## gaseous YH2, name: yttrium dihydride
binary-encounter-Bethe (BEB) theory on Hartree-Fock orbitals with an ωB97M-V threshold results
remark: not checked against measurements; Hartree-Fock's electronic state may differ from DFT's
electron collisional ionisation rate coefficient in a Maxwellian plasma with kT_e = 2 eV: 1.6e-15 m³/s
electron collisional ionisation rate coefficient in a Maxwellian plasma with kT_e = 3 eV: 6.9e-15 m³/s
electron collisional ionisation rate coefficient in a Maxwellian plasma with kT_e = 5 eV: 2.6e-14 m³/s
electron collisional ionisation rate coefficient in a Maxwellian plasma with kT_e = 10 eV: 8.2e-14 m³/s

## gaseous Hf(NH2), name: amidohafnium
binary-encounter-Bethe (BEB) theory on Hartree-Fock orbitals with an ωB97M-V threshold results
remark: not checked against measurements; its ionization threshold is unsure; Hartree-Fock's electronic state may differ from DFT's
electron collisional ionisation rate coefficient in a Maxwellian plasma with kT_e = 2 eV: 2.3e-15 m³/s
electron collisional ionisation rate coefficient in a Maxwellian plasma with kT_e = 3 eV: 9.6e-15 m³/s
electron collisional ionisation rate coefficient in a Maxwellian plasma with kT_e = 5 eV: 3.4e-14 m³/s
electron collisional ionisation rate coefficient in a Maxwellian plasma with kT_e = 10 eV: 1.1e-13 m³/s